Simulation summary

trigonal Si6Sn5Ge in P31m, #157 by PET-OMat-S (machine-learned potential) => bulk modulus B0 55 GPa
rhombohedral Cd2Zn3S4Se in R3m, #160 by DFT (PBEsol) => bulk modulus B0 67 GPa
trigonal WAlN2 in P3m1, #156 by MACE-MPA-0 (machine-learned potential) => bulk modulus B0 229 GPa
rhombohedral Co6PdPtSi8 in R3, #146 by GFN1-xTB (tight binding) => bulk modulus B0 157 GPa
monoclinic V3Al3BiSb2 in C2, #5 by PET-OMat-S (machine-learned potential) => bulk modulus B0 115 GPa
rhombohedral AlIn3SbAs3 in R3m, #160 by MACE-MPA-0 (machine-learned potential) => bulk modulus B0 52 GPa
monoclinic In4Ga2P3Sb3 in C2, #5 by PET-MAD-S 1.6 (machine-learned potential) => bulk modulus B0 55 GPa
orthorhombic NbW2Mo in Imm2, #44 by PET-OMAD-S (machine-learned potential) => bulk modulus B0 250 GPa
trigonal Na3S2O in P3, #143 by DFT (PBE) (remark: doubtful: the cell is unstable against strain in DFT) => bulk modulus B0 30 GPa
monoclinic In2Al3As4Sb in Cm, #8 by DFT (PBE) => bulk modulus B0 55 GPa
TeSe5 in C2 by DFT (PBEsol) => bulk modulus B0 32 GPa
rhombohedral ScFeO3 in R32, #155 by MACE-MPA-0 (machine-learned potential) (remark: not the ground state) => bulk modulus B0 173 GPa
PtPdSi2 in Pmn21 by PET-OMAD-S (machine-learned potential) => bulk modulus B0 173 GPa
Ruddlesden–Popper Cs2CdCl4 in I4/mmm, #139 by DFT (PBE) => bulk modulus B0 17 GPa
trigonal TaNbAsP in P3m1, #156 by DFT (PBE) => bulk modulus B0 179 GPa
Pt in Fm-3m by DFT (PBEsol) => bulk modulus B0 290 GPa; vs experimental value: bulk modulus 276 GPa (fcc, 298 K, annealed)